r2SCAN run on Li6Ho(BO3)3 [P21/c] finished: E_form = -2.68 eV per atom